First-principles data

crystal & symmetry & functional & result \\
\hline
Ti6C4As & Cmcm & r2SCAN & Im ε$_{inter}$ at ħω = 3 eV 16; Im ε$_{inter}$ at ħω = 5 eV 10 \\
intermetallic YbPb$_3$ & Pm$\bar{3}$m, No. 221 & r2SCAN & Im ε$_{inter}$ at ħω = 3 eV 6.3; Im ε$_{inter}$ at ħω = 5 eV 6.2 \\
intermetallic La$_3$Mg$_7$Ga$_4$ & C2/m, No. 12 & r2SCAN & Im ε$_{inter}$ at ħω = 3 eV 11; Im ε$_{inter}$ at ħω = 5 eV 5.8 \\
Y6Ni2Ir & Immm & r2SCAN & Im ε$_{inter}$ at ħω = 3 eV 12; Im ε$_{inter}$ at ħω = 5 eV 6.0 \\
intermetallic MoRu$_2$ & C2/m, No. 12 & r2SCAN & Im ε$_{inter}$ at ħω = 3 eV 35; Im ε$_{inter}$ at ħω = 5 eV 12 \\
Mg6AlSn & P4/mmm & r2SCAN & Im ε$_{inter}$ at ħω = 3 eV 8.8; Im ε$_{inter}$ at ħω = 5 eV 1.4 \\
Ba2Pd6ZnB (barium palladium zinc boride) & R-3m & r2SCAN & Im ε$_{inter}$ at ħω = 3 eV 11; Im ε$_{inter}$ at ħω = 5 eV 5.6 \\
calcium ytterbium oxide Ca$_5$YbO$_6$ & C2/m, No. 12 & r2SCAN & Im ε$_{inter}$ at ħω = 3 eV 0.56; Im ε$_{inter}$ at ħω = 5 eV 1.2 \\
strontium iridium boride Sr$_2$IrB$_{10}$ & Pbam, No. 55 & r2SCAN & Im ε$_{inter}$ at ħω = 3 eV 7.1; Im ε$_{inter}$ at ħω = 5 eV 5.4 \\
platinum gallium germanide PtGaGe & F$\bar{4}$3m, No. 216 & r2SCAN & Im ε$_{inter}$ at ħω = 3 eV 13; Im ε$_{inter}$ at ħω = 5 eV 4.9 \\
intermetallic ScCo$_4$Cu & F$\bar{4}$3m, No. 216 & r2SCAN & Im ε$_{inter}$ at ħω = 3 eV 14; Im ε$_{inter}$ at ħω = 5 eV 8.6 \\
Mg3Cu2Al & Fd-3m & r2SCAN & Im ε$_{inter}$ at ħω = 3 eV 9.3; Im ε$_{inter}$ at ħω = 5 eV 3.0 \\
intermetallic ScZnGa & P$\bar{6}$m2, No. 187 & r2SCAN & Im ε$_{inter}$ at ħω = 0.5 eV 29; Im ε$_{inter}$ at ħω = 0.75 eV 23; Im ε$_{inter}$ at ħω = 1 eV 18; Im ε$_{inter}$ at ħω = 1.25 eV 19; Im ε$_{inter}$ at ħω = 1.5 eV 20; Im ε$_{inter}$ at ħω = 2 eV 14 \\
LaMg4Zn2 & Cmmm & r2SCAN & Im ε$_{inter}$ at ħω = 3 eV 11; Im ε$_{inter}$ at ħω = 5 eV 3.2 \\
intermetallic La$_2$Pd$_3$Ag$_6$ & P$\bar{6}$2m, No. 189 & r2SCAN & Im ε$_{inter}$ at ħω = 3 eV 11; Im ε$_{inter}$ at ħω = 5 eV 5.5 \\
intermetallic TiVWMo$_3$ & P2$_1$/m, No. 11 & r2SCAN & Im ε$_{inter}$ at ħω = 0.5 eV 109; Im ε$_{inter}$ at ħω = 0.75 eV 67; Im ε$_{inter}$ at ħω = 1 eV 50; Im ε$_{inter}$ at ħω = 1.25 eV 40; Im ε$_{inter}$ at ħω = 1.5 eV 34; Im ε$_{inter}$ at ħω = 2 eV 27 \\
tantalum niobium boride Ta$_4$NbB$_6$ & Cmmm, No. 65 & r2SCAN & Im ε$_{inter}$ at ħω = 0.5 eV 69; Im ε$_{inter}$ at ħω = 0.75 eV 49; Im ε$_{inter}$ at ħω = 1 eV 34; Im ε$_{inter}$ at ħω = 1.25 eV 28; Im ε$_{inter}$ at ħω = 1.5 eV 24; Im ε$_{inter}$ at ħω = 2 eV 20 \\
yttrium platinum gallium silicide Y$_3$PtGa$_3$Si$_2$ & P$\bar{6}$2m, No. 189 & r2SCAN & Im ε$_{inter}$ at ħω = 0.5 eV 29; Im ε$_{inter}$ at ħω = 0.75 eV 15; Im ε$_{inter}$ at ħω = 1 eV 12; Im ε$_{inter}$ at ħω = 1.25 eV 21; Im ε$_{inter}$ at ħω = 1.5 eV 20; Im ε$_{inter}$ at ħω = 2 eV 23 \\
intermetallic Sc$_4$NiGa & P2$_1$/m, No. 11 & r2SCAN & Im ε$_{inter}$ at ħω = 3 eV 13; Im ε$_{inter}$ at ħω = 5 eV 7.0 \\
MgPt3Zn2 & Cmmm & r2SCAN & Im ε$_{inter}$ at ħω = 0.5 eV 25; Im ε$_{inter}$ at ħω = 0.75 eV 20; Im ε$_{inter}$ at ħω = 1 eV 13; Im ε$_{inter}$ at ħω = 1.25 eV 14; Im ε$_{inter}$ at ħω = 1.5 eV 17; Im ε$_{inter}$ at ħω = 2 eV 15 \\
LaBi3 & Pm-3m & r2SCAN+rVV10 & Im ε$_{inter}$ at ħω = 3 eV 14; Im ε$_{inter}$ at ħω = 5 eV 5.9 \\
NdMg & Pm-3m & r2SCAN & Im ε$_{inter}$ at ħω = 0.5 eV 24; Im ε$_{inter}$ at ħω = 0.75 eV 28; Im ε$_{inter}$ at ħω = 1 eV 29; Im ε$_{inter}$ at ħω = 1.25 eV 31; Im ε$_{inter}$ at ħω = 1.5 eV 29; Im ε$_{inter}$ at ħω = 2 eV 23 \\
yttrium copper silicide YCuSi & I4$_1$md, No. 109 & r2SCAN & Im ε$_{inter}$ at ħω = 0.5 eV 24; Im ε$_{inter}$ at ħω = 0.75 eV 21; Im ε$_{inter}$ at ħω = 1 eV 37; Im ε$_{inter}$ at ħω = 1.25 eV 34; Im ε$_{inter}$ at ħω = 1.5 eV 20; Im ε$_{inter}$ at ħω = 2 eV 7.0 \\
intermetallic Ca$_2$Zn & I4/mcm, No. 140 & r2SCAN & Im ε$_{inter}$ at ħω = 3 eV 1.5; Im ε$_{inter}$ at ħω = 5 eV 3.5 \\
Sc$_6$SbAs$_3$S$_2$ & C2/m, No. 12 & r2SCAN & Im ε$_{inter}$ at ħω = 0.5 eV 6.4; Im ε$_{inter}$ at ħω = 0.75 eV 3.9; Im ε$_{inter}$ at ħω = 1 eV 4.5; Im ε$_{inter}$ at ħω = 1.25 eV 5.8; Im ε$_{inter}$ at ħω = 1.5 eV 6.7; Im ε$_{inter}$ at ħω = 2 eV 7.8 \\
Ti2ZnB2 (titanium zinc boride) & Cmmm & r2SCAN & Im ε$_{inter}$ at ħω = 0.5 eV 26; Im ε$_{inter}$ at ħω = 0.75 eV 25; Im ε$_{inter}$ at ħω = 1 eV 23; Im ε$_{inter}$ at ħω = 1.25 eV 23; Im ε$_{inter}$ at ħω = 1.5 eV 21; Im ε$_{inter}$ at ħω = 2 eV 18 \\
Ti4C2SeS & P-6m2 & r2SCAN & Im ε$_{inter}$ at ħω = 3 eV 9.3; Im ε$_{inter}$ at ħω = 5 eV 13 \\
intermetallic Sc$_2$PtAu & Fm$\bar{3}$m, No. 225 & r2SCAN & Im ε$_{inter}$ at ħω = 0.5 eV 43; Im ε$_{inter}$ at ħω = 0.75 eV 14; Im ε$_{inter}$ at ħω = 1 eV 8.3; Im ε$_{inter}$ at ħω = 1.25 eV 5.5; Im ε$_{inter}$ at ħω = 1.5 eV 5.5; Im ε$_{inter}$ at ħω = 2 eV 4.4 \\
intermetallic Sc$_4$Cd$_3$Al & P4/mmm, No. 123 & r2SCAN & Im ε$_{inter}$ at ħω = 0.5 eV 26; Im ε$_{inter}$ at ħω = 0.75 eV 13; Im ε$_{inter}$ at ħω = 1 eV 19; Im ε$_{inter}$ at ħω = 1.25 eV 30; Im ε$_{inter}$ at ħω = 1.5 eV 26; Im ε$_{inter}$ at ħω = 2 eV 17 \\
ScNi2B4 & Immm & r2SCAN & Im ε$_{inter}$ at ħω = 3 eV 13; Im ε$_{inter}$ at ħω = 5 eV 9.1 \\
Sr3Pd20Ge6 & Fm-3m & r2SCAN & Im ε$_{inter}$ at ħω = 0.5 eV 30; Im ε$_{inter}$ at ħω = 0.75 eV 36; Im ε$_{inter}$ at ħω = 1 eV 34; Im ε$_{inter}$ at ħω = 1.25 eV 32; Im ε$_{inter}$ at ħω = 1.5 eV 23; Im ε$_{inter}$ at ħω = 2 eV 14 \\
intermetallic Zn$_4$Ga$_5$Al$_2$ & Immm, No. 71 & r2SCAN & Im ε$_{inter}$ at ħω = 0.5 eV 228; Im ε$_{inter}$ at ħω = 0.75 eV 133; Im ε$_{inter}$ at ħω = 1 eV 88; Im ε$_{inter}$ at ħω = 1.25 eV 86; Im ε$_{inter}$ at ħω = 1.5 eV 58; Im ε$_{inter}$ at ħω = 2 eV 34 \\